{"compound": "(100) InTlF3 surface", "space_group": "I4/mmm", "system": "8.6 Å film", "method": "DFT (PBEsol)", "ionization energy [eV]": 5.8}
{"compound": "(110) SnMn2Sr2O8 surface", "space_group": "C2/m", "system": "5.2 Å film", "method": "r2SCAN meta-GGA", "ionization energy [eV]": 4.6}
{"compound": "(100) ordered MgSn0.5Si0.5As2 surface", "space_group": "I-4", "system": "12.0 Å film", "method": "r2SCAN meta-GGA", "ionization energy [eV]": 5.0}
{"compound": "In6TeS2Se3", "space_group": "Cm", "system": "nanosheet, 2 layers", "method": "r2SCAN+D3(BJ)", "remark": "doubtful", "ionization energy [eV]": 5.7}